DD-PBE0 on HSE06 geometries run on 4H-SiC, silicon self-interstitial, 4H polytype, charge -1, spin 1/2, about C1 symmetry, nucleus: C with 4 Si at 1.79 to 1.94 Å, 1.85 Å from the atom with the most spin (remark: this charge is never the stable one) finished: ¹³C Fermi contact term a = 16.8 MHz, ¹³C anisotropic hyperfine parameter b (A∥ = a + 2b) = 3.59 MHz, spin density integrated over the atom's Voronoi cell = 0.035 electrons